First-principles data

## ZrN (space group Fm-3m, no. 225), Ta on Zr's site at the coherent twin boundary through the cations on (111)
r2SCAN meta-GGA results
remark: not checked against measurements
E<sub>seg</sub> at the site nearest the fault plane, negative for binding: -0.120 eV
Δγ per 1% of sites (dilute random solution estimate): -3.9 mJ/m²

## shorted FeCAP made of (111)-oriented Pca21 HfO<sub>2</sub> and Ru(0001) electrodes, 6 cation planes thick, hcp Ru strained to fit the film, abrupt single-domain model, polarization counted from cubic fluorite, polarized from bottom to top, with one O vacancy just above cation plane 5 from the bottom (by its place in the cubic fluorite), on a site that is fourfold in the bulk, one per 45 Å², neutral cell
PBEsol with a finer k-mesh on r²SCAN+rVV10 geometries results
remark: not checked against measurements; includes a slide or shear of the stack
formation energy of a vacancy with respect to O<sub>2</sub> at 0 K, without correction: 5.81 eV